First-principles data

Crystal & Space group & Case & Theory & Remark & Result \\
\hline
FrNbOBr4 & C2 & neutral Br vacancy (site 1 of 2), 35-atom cell & DFT-HSE06 & doubtful: the result may have an error that comes from the set-up or the analysis & largest spin moment on one atom 0.429 μB \\
Rh-Co-Pt compound RhCo$_{6}$Pt & P4/mmm & - & DFT-PBEsol & - & density of states within about 0.4 eV of the Fermi level 1.271 states/eV per atom; spin polarisation near the Fermi level -43.19 %; largest spin moment on one atom 1.752 μB \\